DFT results

At the r²SCAN+rVV10 level, interstitial S (Sᵢ) in Ge₂SbTe₄ (C2/m) (remark: with the framework broken) shows a binding energy of a single interstitial S atom of -0.28 eV.